Simulation summary

We ran DFT-PBE on Ge$_3$Si$_3$N$_8$ in Imm2 and found that its average electron effective mass is 0.38 m_0.